Computed values

rev-vdW-DF2 gives *CHCCHCHCO → *CHCCHCHC + *O over Ir(100) (remark: this method missed its lab check) an Ea from the adsorbed reactant of 0.78 eV.

RPBE//rev-vdW-DF2 gives the splitting of SiI2OH* into SiI2* and OH* on the Mo5Si3(110) surface with silicon as the outermost layer an Ea from the adsorbed reactant of 0.41 eV.

r2SCAN+rVV10//rev-vdW-DF2 predicts that the reaction Cu(hfac)(vtms)* → Cu(hfac)* + vtms* on Al-terminated θ-CuAl2(001) precovered with 21.9 Cu per nm² (1.83 nm² cell, hfac: hexafluoroacetylacetonate, vtms: vinyltrimethylsilane, SiC5H12) (remark: the same calculation in rev-vdW-DF2 missed its lab check on clean surfaces' barriers; the surface itself rearranges; the layer rearranges into a lower form than its reference; it may split as it lands; counts from the reactant's rearranged layer; the layer is metastable) has an Ea from the adsorbed reactant of 0.18 eV.

r2SCAN+rVV10//rev-vdW-DF2 gives splitting of CH3C(C)CH* into CH3CC* + CH* on the mixed aluminum/ruthenium-terminated RuAl(110) surface (remark: the same calculation in rev-vdW-DF2 missed its lab check; the slab's lower magnetic state isn't used) an Ea from the adsorbed reactant of 0.74 eV.